DD-RSH-CAM gives Ir on Zn's site in Zn2SnO4 [P4122] (on the 4a site with 6 O neighbours at a mean 2.13 Å) a nearest-neighbour Ir–O distance, charge state +3 of 1.90 Å, an off-center distance of the Ir dopant, charge state +3 of 0.09 Å, a nearest-neighbour Ir–O distance, charge state +2 of 1.98 Å, an off-center distance of the Ir dopant, charge state +2 of 0.10 Å, a nearest-neighbour Ir–O distance, charge state +1 of 2.05 Å and an off-center distance of the Ir dopant, charge state +1 of 0.12 Å.
hybrid DFT (HSE06) gives Ir_Al in yttrium aluminum garnet (YAG) (site 16a, first coordination shell 6 × O, average site–O distance 1.92 Å) a nearest-neighbour Ir–O distance, charge state 0 of 2.05 Å, an off-center distance of the Ir dopant, charge state 0 of 0.00 Å, a nearest-neighbour Ir–O distance, charge state -1 of 2.09 Å, an off-center distance of the Ir dopant, charge state -1 of 0.00 Å, a nearest-neighbour Ir–O distance, charge state -2 of 2.05 Å and an off-center distance of the Ir dopant, charge state -2 of 0.33 Å.